First-principles data

[GGA-PBEsol] CoNbSi (space group No. 129): density of states within about 0.2 eV of the Fermi energy = 0.465 states/eV per atom, Hill-averaged shear modulus GH = 126.6 GPa, polycrystalline Young's modulus (Hill) = 320.6 GPa, elastic tensor component C11 = 358.8 GPa, elastic tensor component C12 = 167.7 GPa, elastic tensor component C13 = 145.0 GPa
[PET-OMAD-S+D3(BJ) (machine-learned potential)] Sr2ZnAsBi (space group P21/m) (remark: without LO-TO splitting): maximum zone-center phonon frequency (no LO-TO splitting) = 278 cm^-1
[BEEF-vdW] Zn2AgAu2Ca (space group No. 164), -1% biaxial strain in the (0001) plane (remark: doubtful): strain energy = 1.339 meV/atom
[HSE] ordered Na0.5Li0.5AuF4 (space group No. 12), +3.6% biaxial strain in the (001) plane, other dimensions held (remark: without LO-TO splitting): maximum zone-center phonon frequency (no LO-TO splitting) = 606 cm^-1
[PET-MAD-S 1.6 (machine-learned potential)] Ga3In2BP6 (space group No. 25): Hill-averaged shear modulus GH = 48.64 GPa, polycrystalline Young's modulus (Hill) = 122.1 GPa, ν_VRH = 0.255, empirically predicted hardness HV = 7.344 GPa, vL (polycrystal) = 5.841 km/s, polycrystalline transverse sound velocity = 3.350 km/s
[r²SCAN] NaLaTi2O6 (space group R3) (remark: without LO-TO splitting): maximum zone-center phonon frequency (no LO-TO splitting) = 831 cm^-1
[GGA-PBEsol] NiPt2Cu2Ga (space group P2/m): density of states within about 0.4 eV of the Fermi energy = 0.529 states/eV per atom, Γ-point frequency of the computational cell's topmost phonon branch = 253.1 cm^-1, ΔE_mix vs. Cmmm Ni3Cu2Ga and Cmmm Pt3Cu2Ga = -17.58 meV/atom
[MACE-MPA-0 (machine-learned potential)] RuCoIr8 (space group No. 83): cell volume per atom = 14.1 Å^3/atom
[mBJ] MgAg2GeS2Se2 (space group No. 42): electron effective mass = 0.28 mₑ
[GGA-PBEsol] PbSi3CGe3 (space group No. 38), on the lattice of SnSi3CGe3: frequency of the lowest Γ-point optical mode (negative values denote imaginary frequencies) = 32.65 cm^-1
[r2SCAN+rVV10] Ga2CoNb (space group No. 123), on the lattice of VCoGa2: calculated energy gap = 0.00 eV
[LDA] PtLaSb (space group No. 216): cell volume per atom = 25.2 Å^3/atom